Computed values

the gas-phase ion-pair formation e⁻ + Sc(OMe)2 → Sc(OMe)⁺ + OCH3⁻ + e⁻ was studied in B2GP-PLYP-D3(BJ)//ωB97X-D3(BJ) (remark: not checked against measurements), where its thermodynamic threshold (T = 0 K) equals 9.47 eV.
N_2O≡Si dangling bond near the Si(001)/Si4O5N2 interface (1.9 Å into the amorphous Si4O5N2 from interface 1, total charge 0, reaction: Si• + HF → Si-F + H) was studied in DFT (r2SCAN) (remark: one path at one site in one model; the bonds that change differ from those named; the released atom ends up bonded, not free; may include a change elsewhere in the stack; only H's modes are counted; not checked against measurements), where its forward-barrier shift from zero-point motion with hydrogen equals -0.168 eV, its zero-point energy correction to the forward activation energy, with deuterium equals -0.119 eV, its ZPE correction to the reverse activation energy (H) equals -0.077 eV, its ΔZPE of the reverse barrier with deuterium equals -0.055 eV, its ZPE(final state) − ZPE(initial state), H isotope equals -0.090 eV and its ΔE_ZPE (reaction, D) equals -0.064 eV.
Within hybrid DFT (HSE06), a Mg_i center in zinc-blende CdS (using elemental reference phases for the atomic chemical potentials) (remark: a lower state may be missing; not checked against measurements) is found to have an E_form (EF at midgap) of -1.43 eV, an equilibrium charge state for a mid-gap Fermi level of 2 e and an energy of formation for net charge +2 with the electron chemical potential at the VBM of -3.53 eV.
Within DFT (r2SCAN), Al on Hf's site in a stack of monoclinic HfO2(001) between TaN(001) electrodes (3.2 Å from the electrode's outer plane at interface 1, in the monoclinic HfO2, at a site bonded to 1 N + 6 O, 7.5×10¹³ per cm²) (remark: one site in one model; the defect moves or rebonds away from this site; includes another atom's leaving its site; not checked against measurements) is found to have an E_f at the electrode Fermi level, relative to fcc Al and hcp Hf of 1.84 eV.
the gas-phase reaction Fe(CO)4(SMe2) → Fe(CO)3(SMe2) + CO was studied in ωB97M(2)//PBE0-D3(BJ) (remark: this method missed its lab check; far from the other functionals; a ground state's spin is unsure), where its BDE_298 equals 246.3 kJ/mol.
gaseous MoFCl5 (name: pentachlorofluoromolybdenum) was studied in binary-encounter-Bethe (BEB) theory on Hartree-Fock orbitals with an ωB97M-V threshold (remark: not checked against measurements; Hartree-Fock's electronic state may differ from DFT's), where its total EI cross section (100 eV) equals 18.4 Å², its total EI cross section (200 eV) equals 14.8 Å², its total EI cross section (500 eV) equals 8.75 Å² and its total EI cross section (1000 eV) equals 5.33 Å².
Within r²SCAN+rVV10, the reaction Si-O + NH3 → Si-NH2 + H-O of one molecule with one Si-O bond in OH-containing amorphous SiO2 (OH/Si molar ratio 1/6, cell composition Si36O75H6) (product state for one 1.64 Å Si–O bond chosen for a low-energy transition state, attacked Si bonded to 4 O, leaving O bonded to 2 Si with a bond angle of 120°) (remark: the glass is a bond-switching model) is found to have a Si–O distance for the scissile bond (attacked to departing atom) of 3.15 Å, a d(Si–N) between the attacked atom and the N from the molecule of 1.71 Å, a distance of the transferred hydrogen atom from the molecule's nitrogen atom of 1.62 Å and a d(O_leaving–H_transferred) of 1.01 Å.
Within BEEF-vdW on rescaled rev-vdW-DF2 geometries, Mo in place of one Cu atom 2.1 Å below the Cu(111) surface (remark: the same calculation in rev-vdW-DF2 missed its lab check on pure metals) is found to have a substitution energy E_sub (Mo on the Cu site, elemental solid reference states) of 1.96 eV and an E_segr from a like site at 4.1 Å depth to this site (negative if exothermic) of 0.10 eV.
Within hybrid DFT (HSE06), host Al-O bond close to the interface of an amorphous Al2O3 film on amorphous InGaZnO4 (0.3 Å into the amorphous InGaZnO4 from interface 1, total charge 0, reaction: among the atoms of Al-O + HF, a step that breaks In-O, In-O, In-O, In-O, In-O, O-Al and O-H and forms In-F, In-O, In-O, In-O, In-O, O-Al and O-H) (remark: one path at one site in one model; may include a change elsewhere in the stack; not checked against measurements) is found to have an energy change from the isolated neutral site and gaseous HF to the initial state of -0.57 eV and a formation energy of the final state from the neutral site and gas-phase HF of -0.39 eV.
Within DFT (r2SCAN), a single Cl-for-O substitution in a low-density model of amorphous InGaZnO4 at 5.53 g/cm³ (charge +1, as a chloride ion, with Cl bonded to Ga at 2.30 Å, In at 2.70 Å) (remark: a learned potential made the glass) is found to have a highest defect-mode frequency in the harmonic, fixed-host approximation of 247 cm^-1 and a net Bader charge of that chlorine atom of -0.65 e.
The band of the antisymmetric deformation of CH3 bonded to O (6 modes per cell) at the reacting site after the step O-H* + Hf(OMe)4 → O-Hf(OMe)3* + MeOH on hydroxylated α-Al2O3(0001) with a bridging OH density of 15.3 nm⁻² (slab model with a cell area of 1.4 nm²) was studied in r²SCAN+rVV10 (remark: such values missed their lab check in r2SCAN+rVV10; the product may have lower forms), where its harmonic wavenumber of the lowest mode in the band equals 1482 cm^-1 and its max. harmonic freq. in the band equals 1492 cm^-1.
A V_Ga center in wurtzite GaN (charge -2, spin 1/2, about Cs symmetry, nucleus: Ga with 4 N at 1.85 to 1.98 Å, 3.86 Å from the atom with the most spin, mean of 2 alike) was studied in PBEsol on HSE06 geometries (remark: the isotropic part lacks core polarization), where its gallium-69 contact hyperfine constant equals -14.1 MHz and its b(⁶⁹Ga) (axial hf term, A∥ = a + 2b) equals 0.08 MHz.
Within ωB97M-V/SMD//B3LYP-D4, the first TS of the aqueous TaO(OH)2-OTaO(OH)2 + HCl reaction (Ta-O bond breaking, cluster model of Ta2O5) (3 further explicit waters, etchant at 1 mol/L, its parts already together, a path on which the metal first binds the new group; at this point: Ta-Cl forms) is found to have a Wiberg bond index of the Ta–O bond to the leaving group of 0.51, an intrinsic atomic orbital partial charge on the central tantalum atom of 1.94 e, an IAO atomic charge on the departing O atom of -0.81 e and a Ta-Cl Wiberg bond order (forming bond) of 0.06.
Within PBE0-D3(BJ)//ωB97X-D3(BJ), the gas-phase ion-pair formation e⁻ + GaMe2Cl → GaMe2⁺ + Cl⁻ + e⁻ (remark: not checked against measurements) is found to have a thermodynamic threshold (T = 0 K) of 7.05 eV.
A H_O center in c-In2O3 (+1 charge state, 1 × 10²⁰ defects per cm³, at 300 K within the relaxation time approximation, excluding scattering by free carriers) was studied in PBEsol (partly with r²SCAN force constants) + T-matrix and Boltzmann transport (remark: the same calculation in r2SCAN missed its lab check on dopants that give free carriers; the defect's scattering is probably a little low; rough, as an atom is too loosely held to be harmonic), where its phonon frequency f_50 at 50% of the accumulated κph equals 1.2 THz and its phonon mean free path ℓ at which the normalised accumulated κ is 50% equals 140 nm.
the gas-phase dissociation AlHEt2⁺ → AlHEt + C2H5⁺ was studied in ωB97M-V//ωB97X-D3(BJ) (remark: not checked against measurements), where its D(0 K) equals 2.82 eV.